Within ωB97M-V//ωB97X-D3(BJ), gaseous TaCl4(NiPr2) (name: tetrachloro(diisopropylamido)tantalum) (remark: not checked against measurements; the ion is at best metastable) is found to have a first adiabatic ionization energy of 8.24 eV. Within r²SCAN ΔSCF, the O atom (of those within 4 Å) whose 1s level changes most at an O vacancy (charge +2) in a-InZnO (In:Zn = 1:2) (remark: not checked against measurements; a learned potential made the glass; some sites aren't minima in HSE06; some sites include a lasting rearrangement of the glass) is found to have an intersite spread in the chemical shift of the O 1s photoelectron binding energy (1σ, 31 sites) of 0.35 eV.